Calculated properties

PBE0-D3(BJ)//ωB97X-D3(BJ) predicts that gaseous BCl3(PH3) (name: trichloro(phosphine)boron) (remark: not checked against measurements) has an IP_vert of 10.15 eV, an electron affinity (adiabatic) of 0.68 eV and a VDE of the anion of 2.00 eV.
B2GP-PLYP-D3(BJ)//ωB97X-D3(BJ) predicts that gaseous VO(OH) (name: hydroxooxovanadium) (remark: not checked against measurements; spin-contaminated; an electronic state is unsure) has an IP_vert of 9.23 eV.
ωB97M-V//ωB97X-D3(BJ) predicts that gaseous ZrCp(NMe2) (name: (cyclopentadienyl)(dimethylamido)zirconium) (remark: not checked against measurements) has an IP_vert of 5.41 eV, a first adiabatic ionization energy (cation relaxes to a rearranged structure) of 5.17 eV and an electron affinity (vertical) of 0.07 eV.
PBE0-D3(BJ)//ωB97X-D3(BJ) predicts that gaseous HfO(OH) (name: hydroxooxohafnium) (remark: not checked against measurements) has an IP_vert of 7.45 eV, an adiabatic IE of 7.31 eV, an electron affinity (vertical) of 1.40 eV, an electron affinity (adiabatic) of 1.41 eV and a VDE of the anion of 1.51 eV.
PBE0-D3(BJ)//ωB97X-D3(BJ) gives gaseous SiH2(tBu) (name: (tert-butyl)dihydridosilicon) (remark: not checked against measurements) an IP_vert of 7.92 eV, an adiabatic IE of 6.87 eV, an electron affinity (vertical) of 0.64 eV and a VDE of the anion of 1.68 eV.
B2GP-PLYP-D3(BJ)//ωB97X-D3(BJ) predicts that gaseous Ni(NH2)2 (name: diamidonickel) (remark: not checked against measurements) has an IP_vert of 8.63 eV.
PBE0-D3(BJ)//ωB97X-D3(BJ) gives gaseous HfMeCl3 (name: trichloro(methyl)hafnium) (remark: not checked against measurements) an IP_vert of 10.60 eV, an adiabatic IE of 9.69 eV, an electron affinity (vertical) of 0.20 eV, an electron affinity (adiabatic) of 0.75 eV and a VDE of the anion of 1.89 eV.
r2SCAN-D4//ωB97X-D3(BJ) predicts that gaseous GaMeF (name: fluoro(methyl)gallium) (remark: not checked against measurements) has an IP_vert of 8.46 eV, an adiabatic IE of 7.40 eV, an electron affinity (vertical) of 1.16 eV, an electron affinity (adiabatic) of 1.52 eV and a VDE of the anion of 1.73 eV.
r2SCAN-D4//ωB97X-D3(BJ) predicts that gaseous GeMe3(SiMe3) (name: trimethyl(trimethylsilyl)germane) (remark: not checked against measurements) has an IP_vert of 8.28 eV and an adiabatic IE of 7.50 eV.
CCSD(T)//ωB97X-D3(BJ) predicts that gaseous HfH(vinyl)3 (name: hydridotrivinylhafnium) (remark: not checked against measurements) has an IP_vert of 9.64 eV, a first adiabatic ionization energy (cation relaxes to a rearranged structure) of 6.65 eV, an adiabatic electron affinity (rearranged anion) of 0.32 eV and a vertical electron detachment energy of the rearranged anion of 0.49 eV.
CCSD(T)//ωB97X-D3(BJ) gives gaseous CF3C≡CH (name: 3,3,3-trifluoropropyne) an IP_vert of 12.25 eV and an adiabatic IE of 11.86 eV.
r2SCAN-D4//ωB97X-D3(BJ) gives gaseous WO(OMe)2 (name: dimethoxooxotungsten) (remark: not checked against measurements) an IP_vert of 7.13 eV, an adiabatic IE of 6.99 eV, an electron affinity (adiabatic) of 0.49 eV and a VDE of the anion of 0.99 eV.
B2GP-PLYP-D3(BJ)//ωB97X-D3(BJ) predicts that gaseous WO2F (name: fluorodioxotungsten) (remark: not checked against measurements) has an IP_vert of 10.12 eV, an adiabatic IE of 9.58 eV, an electron affinity (vertical) of 2.30 eV, an electron affinity (adiabatic) of 2.49 eV and a VDE of the anion of 2.60 eV.
CCSD(T)//ωB97X-D3(BJ) predicts that gaseous C2F5CN (name: pentafluoropropionitrile) has an IP_vert of 14.08 eV.
B2GP-PLYP-D3(BJ)//ωB97X-D3(BJ) predicts that gaseous LaF (name: lanthanum monofluoride) (remark: not a one-electron transition, so may not be a spectrum's first strong band) has an IP_vert of 5.65 eV.
ωB97M-V//ωB97X-D3(BJ) predicts that gaseous Rh(CO)2(NO) (name: dicarbonyl(nitrosyl)rhodium) (remark: not checked against measurements) has an IP_vert of 8.60 eV, an electron affinity (vertical) of 1.56 eV, an electron affinity (adiabatic) of 1.85 eV and a VDE of the anion of 2.16 eV.
PBE0-D3(BJ)//ωB97X-D3(BJ) predicts that gaseous InH(OMe)2 (name: hydridodimethoxoindium) (remark: not checked against measurements) has an IP_vert of 9.16 eV, a first adiabatic ionization energy (cation relaxes to a rearranged structure) of 8.11 eV, an electron affinity (adiabatic) of 1.05 eV and a VDE of the anion of 1.96 eV.
ωB97M-V//ωB97X-D3(BJ) predicts that gaseous ZnEt2(NCMe) (name: (acetonitrile)diethylzinc) (remark: not checked against measurements) has an IP_vert of 7.89 eV and an adiabatic IE of 7.04 eV.
B2GP-PLYP-D3(BJ)//ωB97X-D3(BJ) gives gaseous HfCl3(OtBu) (name: (tert-butoxo)trichlorohafnium) (remark: not checked against measurements) an IP_vert of 10.95 eV, an adiabatic IE of 9.97 eV, an electron affinity (adiabatic) of 0.51 eV and a VDE of the anion of 1.91 eV.
r2SCAN-D4//ωB97X-D3(BJ) predicts that gaseous HfF4(NHMe2) (name: (dimethylamine)tetrafluorohafnium) (remark: not checked against measurements) has an IP_vert of 10.75 eV and an adiabatic ionization energy (cation is a weakly bound complex of fragments) of 8.74 eV.
ωB97M-V//ωB97X-D3(BJ) predicts that gaseous Cu(hfac) (name: (hexafluoroacetylacetonato)copper) (remark: not checked against measurements; the double hybrid and the other functionals disagree) has an IP_vert of 9.32 eV and an adiabatic IE of 8.91 eV.
r2SCAN-D4//ωB97X-D3(BJ) gives gaseous Al(SH) (name: (sulfanyl)aluminium) (remark: not checked against measurements) an IP_vert of 8.36 eV, an adiabatic IE of 8.33 eV and an electron affinity (vertical) of 0.41 eV.
B2GP-PLYP-D3(BJ)//ωB97X-D3(BJ) predicts that gaseous Sn(SMe)4 (name: tetrakis(methanethiolato)tin) (remark: not checked against measurements) has an IP_vert of 8.80 eV, an adiabatic IE of 8.10 eV, an electron affinity (adiabatic) of 1.13 eV and a VDE of the anion of 2.25 eV.
PBE0-D3(BJ)//ωB97X-D3(BJ) predicts that gaseous GeMe(SiH3) (name: methyl(silyl)germanium) (remark: not checked against measurements) has an IP_vert of 8.14 eV, an adiabatic IE of 7.61 eV, an electron affinity (vertical) of 1.19 eV, an electron affinity (adiabatic) of 1.36 eV and a VDE of the anion of 1.43 eV.
r2SCAN-D4//ωB97X-D3(BJ) predicts that gaseous GeF4(NMe3) (name: tetrafluoro(trimethylamine)germanium) (remark: not checked against measurements) has an IP_vert of 10.97 eV, an adiabatic ionization energy (cation is a weakly bound complex of fragments) of 8.32 eV, an electron affinity (adiabatic) of 0.79 eV and a VDE of the anion of 2.60 eV.
ωB97M-V//ωB97X-D3(BJ) predicts that gaseous SiF2(OMe) (name: difluoro(methoxo)silicon) (remark: not checked against measurements) has an IP_vert of 9.26 eV, an adiabatic IE of 7.76 eV, an electron affinity (vertical) of 1.27 eV, an electron affinity (adiabatic) of 2.18 eV and a VDE of the anion of 3.00 eV.
r2SCAN-D4//ωB97X-D3(BJ) gives gaseous Fe(C2H4)(CO)3 (name: tricarbonyl(ethylene)iron) (remark: not checked against measurements; a ground state's spin is unsure) an IP_vert of 7.95 eV, an adiabatic IE of 7.66 eV, an electron affinity (vertical) of 1.59 eV and an electron affinity (adiabatic) of 2.32 eV.
PBE0-D3(BJ)//ωB97X-D3(BJ) gives gaseous AuO (name: gold monoxide) (remark: not checked against measurements) an IP_vert of 9.87 eV, an adiabatic IE of 9.89 eV, an electron affinity (vertical) of 2.07 eV, an electron affinity (adiabatic) of 2.12 eV and a VDE of the anion of 2.08 eV.
ωB97M-V//ωB97X-D3(BJ) gives gaseous Sn(iPr)(NMe2) (name: (dimethylamido)(isopropyl)tin) (remark: not checked against measurements) an IP_vert of 7.64 eV, an adiabatic IE of 7.24 eV, an electron affinity (vertical) of 0.31 eV, an electron affinity (adiabatic) of 0.57 eV and a VDE of the anion of 0.83 eV.
r2SCAN-D4//ωB97X-D3(BJ) predicts that gaseous IrOCl (name: chlorooxoiridium) (remark: not checked against measurements) has an IP_vert of 10.02 eV, an adiabatic IE of 9.95 eV and an electron affinity (vertical) of 2.32 eV.
CCSD(T)//ωB97X-D3(BJ) gives gaseous BiMe (name: methylbismuth) (remark: not checked against measurements) an IP_vert of 7.49 eV, an electron affinity (vertical) of 0.93 eV, an electron affinity (adiabatic) of 1.03 eV and a VDE of the anion of 0.99 eV.
ωB97M-V//ωB97X-D3(BJ) gives gaseous NbF3Cl2 (name: dichlorotrifluoroniobium) (remark: not checked against measurements) an IP_vert of 12.62 eV, an adiabatic IE of 10.90 eV, an electron affinity (vertical) of 2.01 eV, an electron affinity (adiabatic) of 2.90 eV and a VDE of the anion of 3.45 eV.